Simulation summary

## ZrBrCl2 (space group #38)
r²SCAN+rVV10 shifted to the HSE06 gap results
refractive index for 589 nm light polarised parallel to the a-axis: 0.65
RI at 589 nm (along b): 2.00
RI at 589 nm (along c): 1.96

## Na6CdI8 (sodium cadmium iodide) (space group #225)
r²SCAN+rVV10 results
Cd 4d orbital occupancy per atom: 10
centroid of the occupied Cd 4d PDOS (E_VBM = 0): -7.38 eV
I 5p orbital occupancy per atom: 5.7
centroid of the occupied I 5p PDOS (E_VBM = 0): -1.03 eV

## BaMn(PO4)2 (space group #147)
r²SCAN+U results
basal-plane hole effective mass: 3.9 m_e
hole effective mass along [001]: 4.0 m_e

## MgGeSe2 (space group P-3m1)
r2SCAN results
nearest-neighbour bond length d(Mg–Se): 2.76 angstrom
nearest-neighbour bond length d(Ge–Se): 2.85 angstrom

## LaPtH5 (lanthanum platinum hydride) (space group #15)
r2SCAN results
ρ × λ (worst axis): 91.6 ×10⁻¹⁶ Ω m²

## La2Pd4Au2Ge (space group I4/mmm)
r2SCAN results
unscreened intraband plasma energy: 4.43 eV
minimum Drude plasma frequency over polarization directions: 3.76 eV
energy of the lowest plasmon mode: 10.57 eV
plasmonic figure of merit −ε′/ε″ at 633 nm: 0.31
fraction of incident sunlight absorbed by an opaque specimen: 41 %
visible light transmission (VLT) through a 10 nm film: 34 %

## NaGd2OsO6 (space group P21/c)
r2SCAN results
average Bader volume of Na: 7.0 Å^3
average Bader volume of Gd: 14.5 Å^3
average Bader volume of Os: 10.5 Å^3
average Bader volume of O: 13.1 Å^3

## Rh6Zn5In (space group Immm)
r2SCAN results
Rh 4d orbital occupancy per atom: 8.7
occupied Rh 4d band center relative to the Fermi level: -1.95 eV
Zn 3d orbital occupancy per atom: 10
occupied Zn 3d band center relative to the Fermi level: -6.73 eV
In 5s orbital occupancy per atom: 1.2
occupied In 5s band center relative to the Fermi level: -6.50 eV

## ternary skutterudite Co2Sn3Se3
r2SCAN results
energy above the ground-state hull: 0.0 meV atom⁻¹
E_coh: 3.70 eV/atom
mass per unit volume: 7.11 g/cm³
ΔE_f with SOC: -0.343 eV/atom

## Rb2GdDyO4 (rubidium gadolinium dysprosium oxide) (space group #164)
r2SCAN results
remark: 4f levels left out
energy above the ground-state hull: 2 meV atom⁻¹
mass per unit volume: 6.64 g/cm³
M_tot (excl. Dy 4f): 0.00 μB per formula unit

## Ta-Mn-Ru compound Ta6Mn5Ru (space group #71)
r2SCAN results
EFG V_zz (Ru): 0.97 ×10²¹ V/m²
η_Q(Ru): 0.82
magnitude of the Ru quadrupole coupling constant: 10.8 MHz
highest-frequency Ru NQR line: 2.93 MHz

## Ba-Mg-Ag-Al compound Ba2MgAg3Al4 (space group #115)
r2SCAN results
width of the energy range where the principal components of Re ε differ in sign: 0.00 eV
mean imaginary dielectric constant ε₂ due to interband transitions at wavelengths of 800 to 2500 nm: 32